CHGNet 0.3.0 (machine-learned potential) predicts that cubic Ca1 Cd1 Co4 O8 (space group F-43m) (remark: without LO-TO splitting) has a highest-frequency Γ mode without LO–TO splitting of 605 cm-1.

PBE gives hexagonal ZnO (zinc oxide) (space group P63mc) (remark: without LO-TO splitting) a highest-frequency Γ mode without LO–TO splitting of 521 cm-1.